Calculated properties

r²SCAN+rVV10 run on initially adsorbate-free monoclinic HfO₂(001) (restructured, HF uptake of 5.7 molecules nm⁻²), 1.05 nm² surface cell (remark: a rebuilt layer, which a real surface needn't reach) finished: mean Bader charge (added H bonded to 1 O) = 0.63 e, mean H-O bond length (added H bonded to 1 O) = 0.971 Å
r²SCAN+rVV10 run on hydroxylated α-phase Al₂O₃(0001) with 15.3 bridging OH per nm², after adsorbing 5.8 HF per nm², 1.37 nm² surface cell (remark: a rebuilt layer, which a real surface needn't reach) finished: mean Bader charge (added H bonded to 1 O) = 0.61 e, mean H-O bond length (added H bonded to 1 O) = 0.972 Å
r²SCAN+rVV10 run on initially bare β-Si₃N₄(101̄0) surface at an adsorbed Cl coverage of 4.5 nm⁻², 1.32 nm² surface cell (remark: a rebuilt layer, which a real surface needn't reach) finished: mean Bader charge (added Cl bonded to 1 Si) = -0.77 e, mean Cl-Si bond length (added Cl bonded to 1 Si) = 2.033 Å
r²SCAN+rVV10 run on clean p(2×2)-reconstructed Si(100) surface with asymmetric (buckled) dimers after uptake of 3.4 HBr/nm², 1.18 nm² surface cell finished: mean Bader charge (added Br bonded to 1 Si) = -0.69 e, mean Br-Si bond length (added Br bonded to 1 Si) = 2.244 Å
r²SCAN+rVV10 run on initially bare bixbyite In2O3(111), after replacing 5.1 O per nm² by 2 Cl each, 1.78 nm² cell (remark: a rebuilt layer, which a real surface needn't reach) finished: mean Bader charge (added Cl bonded to 3 In) = -0.61 e, mean Cl-In bond length (added Cl bonded to 3 In) = 2.691 Å
r²SCAN+rVV10 run on AlN(10-10), with one NH2 on each top Al and one H on each top N, after replacing 6.5 NH2 per nm² by Cl, 0.93 nm² surface cell finished: mean Bader charge (added Cl bonded to 1 Al) = -0.82 e, mean Cl-Al bond length (added Cl bonded to 1 Al) = 2.114 Å